isolated neutral Fe–Lu diatomic system, different orbitals for different spins, lowest state found / scalar-relativistic LDA (remark: unlike r2SCAN's) / difference between the numbers of majority- and minority-spin electrons at 0.3 Å 1
CCN/RhSi(011) (MnP-type, Si-terminated, axes b < a < c) / r2SCAN+rVV10//rev-vdW-DF2 (remark: the same calculation in rev-vdW-DF2 missed its lab check) / formation energy w.r.t. CH₄(g) + NH₃(g) + H₂(g) 5.26 eV
Ru (0001), bare, tetrakis(ethylmethylamido)hafnium adsorbed on a full inhibitor layer of butanal (bound by butanal → C4H7O* + ½ H2; 3.8 per nm²), A = 1.57 nm² per cell / optB88-vdW//r2SCAN+rVV10 (remark: not checked against measurements) / molecular ΔE_ads (negative for binding) -1.04 eV
Si-terminated MoSi₂(101̄1) slab (hexagonal bulk structure) with HI adsorbed / optB88-vdW//rev-vdW-DF2 (remark: the same calculation in rev-vdW-DF2 missed its lab check on binding energies; some starts fell apart, so it may be short-lived) / adsorption Gibbs free energy ΔG_ads(T, p) at T = 200 °C and p = 10 Pa, harmonic approximation 0.67 eV / adsorption Gibbs free energy ΔG_ads(T, p) at T = 300 °C and p = 10 Pa, harmonic approximation 0.88 eV / adsorption Gibbs free energy ΔG_ads(T, p) at T = 400 °C and p = 10 Pa, harmonic approximation 1.09 eV
gas-phase dissociation GeMe2(OH)2 → GeMe(OH)2 + CH3 / r2SCAN-D4//ωB97X-D3(BJ) (remark: not checked against measurements) / bond dissociation energy at 0 K 3.12 eV
atomic F adsorbed on Al-terminated RuAl(100) precovered with 16.7 F per nm², in-plane cell area 1.07 nm² / r2SCAN+rVV10//rev-vdW-DF2 (remark: the same calculation in rev-vdW-DF2 missed its lab check on clean surfaces; the surface itself rearranges; the search may have missed a lower arrangement of the layer) / ΔE_ads (negative for stable adsorption) -4.65 eV / ΔΔE_ads vs. clean surface (positive = weaker binding) 1.07 eV
β-Si₃N₄(0001) with mixed OH/NH termination (6.0 and 6.0 groups per nm², respectively), reaction N-H* + MoOF4 → N-MoOF3* + HF, A = 1.50 nm² per cell / rev-vdW-DF2//r2SCAN+rVV10 (remark: r2SCAN+rVV10 missed its lab check on barriers; a lower path may exist; includes a surface proton's move; the slab has a lower form) / ΔE‡ (from the adsorbed state) 2.32 eV
a-SiO₂ functionalized with OH at 4.1 groups/nm², C atom (in C4H12N, which has no bond to the surface; bonded to 3 H and C; 2.6 Å above the adsorbate-free surface's top heavy atom) of reacted HNEt2 (turned into C4H12N (with H from the slab, with no bond to the surface)), surface concentration Γ = 0.69 nm⁻² / HSE06 ΔSCF on r2SCAN+rVV10 geometries (remark: its lab check passed, but had no case like this; one small patch, and a learned potential made the glass; the surface is metastable, as it has a lower form; other products may be lower) / BE(C 1s) relative to E_vac of the surface prior to adsorption (single-line experimental calibration) 291.34 eV
adsorbed CH₃C on the Al-terminated (001) surface of θ-CuAl₂, in-plane cell area 1.46 nm² / optB88-vdW//rev-vdW-DF2 (remark: not checked against measurements; the surface itself rearranges) / average formation energy per adsorbate at a coverage of 5.5 nm⁻², relative to gas-phase CH₄ and H₂ 1.26 eV / average formation energy per adsorbate at a coverage of 6.8 nm⁻², relative to gas-phase CH₄ and H₂ 1.54 eV / average formation energy per adsorbate at a coverage of 8.2 nm⁻², relative to gas-phase CH₄ and H₂ 1.71 eV / average formation energy per adsorbate at a coverage of 8.9 nm⁻², relative to gas-phase CH₄ and H₂ 1.92 eV / average formation energy per adsorbate at a coverage of 9.6 nm⁻², relative to gas-phase CH₄ and H₂ 2.09 eV / average formation energy per adsorbate at a coverage of 10.9 nm⁻², relative to gas-phase CH₄ and H₂ 2.37 eV
amorphous In-Ga-Zn oxide (In:Ga:Zn = 10:1:1), O atom (bonded to 3 In and 1 Zn; 2.98 Å from the defect) at interstitial H (charge -1; as H on metal; nearest metals Zn at 1.8 Å, In at 2.0 Å, In at 2.1 Å, Zn at 3.2 Å and In at 3.3 Å) / r2SCAN (remark: such values missed their lab check; a learned potential made the glass; usually not the lowest form at this charge; the sign means little, as η is near 1) / ¹⁷O C_Q -2.24 MHz / EFG asymmetry parameter η 0.97
dissociation of an isolated AsClBr₂ molecule into AsClBr and Br⁻ upon capture of a free electron / ωB97M-V//ωB97X-D3(BJ) (remark: not checked against measurements) / thermochemical threshold at 0 K -0.77 eV
the reaction (Cp)* → CHCHCHCHCH* on N/Ti-terminated TiN(100) / rev-vdW-DF2 (remark: not checked against measurements) / ΔE_r (each adsorbed species calculated separately) 2.23 eV
monoclinic hafnia (space group P2₁/c, #14), Ag_Hf, spin-polarized, total moment 1 μB at charge state -2 and 0 μB at charge state -3 / r2SCAN + one-dimensional multiphonon theory with HSE06 coupling (remark: the host also self-traps holes; from an extrapolated curve; other routes probably dominate; such values missed their lab check badly, and real capture can be far faster) / hole capture cross section by direct multiphonon emission at 300 K for the defect in charge state -3 3e-19 cm²
cubic diamond (carbon), S_C, lowest-energy configuration for each charge state / HSE06 / (+2/+1) charge transition level above the VBM at -1.5% hydrostatic volume change 2.485 eV / (+2/+1) charge transition level above the VBM at +1.5% hydrostatic volume change 2.447 eV / (+2/+1) transition level above the valence band maximum under -2% biaxial (001) in-plane strain, for the lowest-energy orientation 2.294 eV / (+2/+1) transition level above the valence band maximum under +2% biaxial (001) in-plane strain, for the lowest-energy orientation 1.943 eV / defect level E(+2/+1) − E_v in the most stable orientation, uniaxially stressed along [110] to -1% strain 2.391 eV / defect level E(+2/+1) − E_v in the most stable orientation, uniaxially stressed along [110] to +1% strain 2.291 eV
MoCl₄ + Al → MoCl₃ + AlCl reaction with all species adsorbed on Mo(321) / harmonic transition-state theory on optB88-vdW//rev-vdW-DF2 (remark: the same calculation in rev-vdW-DF2 missed its lab check on barriers; the barrier may be too low, as DFT didn't follow the whole path; a reactant or product has no intact minimum) / log10 of the forward rate constant in s⁻¹ at 200 °C, per site at unit coverages 5.5 / log10 of the forward rate constant in s⁻¹ at 300 °C, per site at unit coverages 6.8 / log10 of the forward rate constant in s⁻¹ at 400 °C, per site at unit coverages 7.7
2H-molybdenum disulphide, Si_Mo / DD-RSH-CAM / ZPL position for hole capture by a center of charge -2 0.78 eV / lattice reorganization energy λ (h⁺ capture, initial q = -2) 0.06 eV / emission maximum assuming radiative hole capture by a center of charge -2 0.73 eV / emission FWHM at 300 K for hole capture in charge state -2 0.13 eV
amorphous Al2O3 with 7.2 OH per nm², reaction [C2H5O]* + Hf(NMe2)4 → NMe2* + [C2H5O]Hf(NMe2)3 (Hf(NMe2)4 = tetrakis(dimethylamido)hafnium) at a full inhibitor layer of ethanol (bound by EtOH + OH* → C2H5O* + H2O; 5.4 per nm²), 1.11 nm² cell / optB88-vdW//r2SCAN+rVV10 (remark: not checked against measurements; one patch of a glass that a learned potential made; the separated products may be too high; the slab has a lower form) / ΔE, separated reactants → separated products 0.94 eV
an extra Ir atom in amorphous Ti37Al27C36, relaxed from the largest voids, mean over sites / r2SCAN (remark: a learned potential made the glass) / μ(Ir) at the saddle point, lowest-barrier hop 0.0 μ_B / distance between Ir and the closest neighboring atom at the saddle point of the lowest-barrier jump 2.35 Å
N_O in amorphous In-Ga-Zn-O (In:Ga:Zn = 3:2:1), O site originally coordinated by Ga (2.00 Å) and three In (2.15, 2.17, 2.23 Å), E_F at the CBM, referenced to ½N₂ and ½O₂ / HSE06 (relaxed in HSE06) (remark: a learned potential made the glass; not checked against measurements, and a related check on crystals missed; one site in one model) / energy of formation for charge state +1 5.82 eV / energy of formation for charge state 0 5.07 eV
Ta(CH₃)(NH₃)Cl₂ adsorbed on the N-terminated (101̄1) surface of ε-TaN / rev-vdW-DF2 (remark: some starts fell apart, so it may be short-lived) / sum of net atomic Bader charges over the adsorbate 0.09 e / Δφ on adsorption at 1.12 nm² per adsorbate -0.78 eV / highest harmonic vibrational frequency of the adsorbate 3441 cm-1
tetragonal zirconium dioxide, Ba_Zr / DD-RSH-CAM (remark: a further charge may be stable) / most positive stable charge 0.00 e / lowest stable charge state -2 e
initially bare NiAl(110), after adsorbing 13.0 I per nm², reaction 1/2 I2(g) → I(surface), 0.92 nm² cell / RPBE//r2SCAN+rVV10 (remark: r2SCAN+rVV10 missed its lab check; a rebuilt layer, which a real surface needn't reach) / mean reaction energy between zero coverage and this coverage -0.32 eV / average reaction energy from 8.7 per nm² to this coverage 0.57 eV
near-interfacial nitrogen vacancy in the Si₃N₄/Si(001) system, 3.3 Å from interface 2 in a-Si₃N₄, coordinated by 3 Si / r2SCAN (remark: one site in one model; shallow levels aren't counted) / thermodynamically stable charge state across the entire band gap of Si -1 e
wurtzite aluminum nitride (space group P6₃mc, #186), Ag_Al, charge -2, atom: Al with 4 N at 1.80 to 1.91 Å, 3.1 Å from the defect / r2SCAN / ground-state Bader charge of Al 2.40 e / Bader charge difference Δq of Al (defective minus pristine crystal) 0.00 e
4H-silicon carbide (space group P6₃mc, #186), Sn_C, polytype 4H, h site of the C sublattice, defect charge +1, spin moment 1 μ_B / r2SCAN (remark: rough, as its electronic state depends on the k-points) / off-center displacement of Sn 0.04 Å
pre-reaction complex of the gas-phase insertion ZnCl₂ + SiCl₂ → Zn(SiCl₃)Cl, spin multiplicity 1 / ωB97X-D3(BJ) / S − ΣS(free reactants) at 298 K, 1 bar -156.8 J/(mol K) / length of the additional Zn-Cl bond between the two reactants 2.42 Å / Mayer bond order of the additional Zn–Cl bond between the two reactants 0.44 / sum of Hirshfeld charges on the atoms of the first reactant 0.01 e
the reaction TaI2* → TaI* + I* on Al-terminated Al3Ta(110) / RPBE//rev-vdW-DF2 / E_TS − E_IS, with the adsorbed reactant as initial state 0.61 eV
SiH(CH₃)₃* → Si(CH₃)₃* + H* on Ir(111) precovered with 11.6 F/nm², in-plane cell area 1.03 nm² / r2SCAN+rVV10//rev-vdW-DF2 (remark: the same calculation in rev-vdW-DF2 missed its lab check on clean surfaces' barriers; the clean surface's value is doubtful; it binds differently on the clean surface; the top lies below the separated reactants or products) / transition-state destabilisation relative to the clean surface, both energies referenced to the gas (positive = less stable) -2.37 eV
gas-phase reaction MoOBr3 → MoOBr2 + Br / a collision-limit estimate on PBE0-D3(BJ) (remark: not checked against measurements) / log10 of an upper bound on the high-pressure rate constant in s⁻¹ at 200 °C -13.1 / log10 of an upper bound on the high-pressure rate constant in s⁻¹ at 300 °C -7.9 / log10 of an upper bound on the high-pressure rate constant in s⁻¹ at 400 °C -4.3
Rh(111) with adsorbed Rh(CO) / optB88-vdW//rev-vdW-DF2 (remark: the same calculation in rev-vdW-DF2 missed its lab check) / formation energy (reference phases: Rh(s), CH₄(g), H₂O(g), H₂(g)) 1.92 eV
GaN:Si (P6₃mc) with [Si] = 6.1×10²⁰ cm⁻³ (1.39% of Ga sites), periodic charge-neutral doping, pristine r2SCAN lattice constants, SOC not included / TASK on r2SCAN geometries (remark: not checked against measurements) / Fermi energy referenced to the CBM (RBA, dopant-free host, same electron density) 0.943 eV / N(E_F) of the undoped host with rigid bands filled to the same electron concentration 1.3e+21 per eV per cm³
reduced-density amorphous InGaZnO₄ (ρ = 4.75 g cm⁻³), O atom (bonded to 2 In and 1 Ga at 1.86 to 2.05 Å), quenched, defect-free, sample ID 7 / r2SCAN with semicore states (remark: such values missed their lab check; a learned potential made the glass) / ¹⁷O C_Q 5.58 MHz